First-principles data

[r2SCAN] orthorhombic Pb5Sn3S4Se4 [No. 25] (remark: doubtful: the cell's symmetry or starting geometry may have kept it from a lower structure): lattice parameter along the a axis = 6.024 Å, lattice parameter b = 6.037 Å, lattice parameter c = 12.22 Å
[r2SCAN+SOC] AuGa [P63/mmc], (11-20) surface, 7.7 Å film: density of electronic states g(E) within roughly 0.2 eV on either side of the Fermi level = 0.334 states/eV per atom
[TM] rhombohedral La4Zr3O12 [No. 148], V_Zr× (site 1 of 2), 38-atom cell: total spin magnetic moment of the cell = 4 μ_B, largest atomic spin magnetic moment = 0.516 μ_B
[HISS] hexagonal Ta2WVS8 [No. 187], Bi_Ta, 1 in 6: largest atomic spin magnetic moment = 1.249 μ_B
[HISS] monoclinic Pb6S2Te3Se [No. 8]: harmonic mean of the directional hole effective masses = 0.146 m_e, ΔE_mix vs. P-3m1 Pb3STe2 and P-3m1 Pb3SSe2 = 5.317 meV atom⁻¹
[PBEsol] Ba2PtGa [R3m] (remark: without LO-TO splitting): maximum zone-center phonon frequency (no LO-TO splitting) = 177 cm⁻¹
[r2SCAN+D3(BJ)] HfZr2S4Se2 [P-3m1], neutral Se-on-S antisite (next to 3 Zr), 36-atom cell, from the pure elements: formation energy E_f = 0.5 eV
[r2SCAN] Sr2NiCu3Si2 [P3m1], (11-20) surface, 10.2 Å film: mean nearest-neighbor separation = 2.505 Å, separation of the film's two opposite outermost atomic planes = 9.169 Å, smallest interatomic separation = 2.248 Å
[HSE06] ZrCuAl [P-62m], (10-10) surface, 17.0 Å film (remark: doubtful: it includes the strain energy of another functional's geometry): surface energy = 2.2 J/m2
[BEEF-vdW] tetragonal W5Mo [No. 123], vanadium incorporated on the W sublattice (site 3 of 3), 1 in 20: density of electronic states g(E) within roughly 0.4 eV on either side of the Fermi level = 0.489 states/eV per atom
[PBEsol] M-YTaO4 [C2/c], Fe substituting for Ta, 1 in 4: total spin magnetic moment of the cell = 3 μ_B, largest atomic spin magnetic moment = 2.061 μ_B
[r2SCAN] cubic Ba2ZrCrO6 [No. 225], Mo_Cr, 1 in 4: lattice parameter along the a axis = 8.166 Å, ⟨d_NN⟩ (dopant site, 6-fold coordination) = 1.920 Å, volume change per atom = 2.395 %
[AM05+SOC] triclinic Ti8O15 [No. 2], F_O (site 14 of 15), 1 in 30: density of electronic states g(E) within roughly 0.4 eV on either side of the Fermi level = 0.545 states/eV per atom, total spin magnetic moment of the cell = 2.309 μ_B, largest atomic spin magnetic moment = 0.382 μ_B, maximum absolute local orbital moment = 0.007 μ_B
[HSE06] monoclinic La3LuO6 [No. 8]: calculated E_gap = 5.4 eV
[PBEsol+SOC] hexagonal Y6FeSn2 [No. 189], (10-10) surface, 7.0 Å film: calculated E_gap = 0.0 eV
[r2SCAN] Mg3Y2Cu [R-3m]: lattice parameter along the a axis = 5.851 Å, lattice parameter c = 14.12 Å
[WC] BaCuO4 [P-1]: frequency of the lowest Γ-point optical mode (negative values denote imaginary frequencies) = 86.68 cm⁻¹
[PET-MAD-S 1.6+D3(BJ) (machine-learned potential)] cubic cobalt sulfarsenide (CoAsS) [No. 198], Sb_As, 1 in 8: substitution energy = 0.7 eV
[evGW@r2SCAN] rhombohedral Zr4SO3H4Br4 [No. 160]: calculated E_gap = 4.7 eV
[LDA] orthorhombic NaLiAg4Cl6 [No. 65]: CBM effective mass = 0.30 m_e
[PBEsol] monoclinic LaScTa2O8 [No. 3]: atomic volume = 13 Å³ per atom
[HSE06] monoclinic Nb2Ni [No. 12]: density of electronic states g(E) within roughly 0.4 eV on either side of the Fermi level = 0.640 states/eV per atom
[PET-OMat-S (machine-learned potential)] tetragonal TiCo2Pt [No. 131], Zr_Ti, 1 in 8: substitution energy = 0.2 eV
[r2SCAN+rVV10] hexagonal Hf3RhCoCuAl3 [No. 174], Co_Al×, 27-atom cell: density of electronic states g(E) within roughly 0.4 eV on either side of the Fermi level = 0.431 states/eV per atom, spin polarisation in the vicinity of the Fermi level = -0.44 %, largest atomic spin magnetic moment = 1.698 μ_B